Calculated properties

According to HSE06 on r2SCAN geometries, an O vacancy holding one H (charge 0; as H on metal; the missing O was bonded to 1 In, 1 Ga and 2 Zn; nearest metals Ga at 1.9 Å, Zn at 2.4 Å, Zn at 2.5 Å, In at 2.9 Å and Ga at 3.4 Å) in amorphous phase of InGaZnO₄ (270 K/ps quench) (remark: not checked against measurements; a learned potential made the glass; this form is never the stable one in HSE06) has an rms EPR linewidth ΔB_rms (whole pattern, In, Ga and H hyperfine structure) of 663.7 mT, a standard deviation of the full EPR spectrum due to In, Ga and H hyperfine splittings excluding the largest-contributing nucleus of 9.2 mT and a spin participation ratio (as a fraction of a cell of about 170 atoms) of 0.024.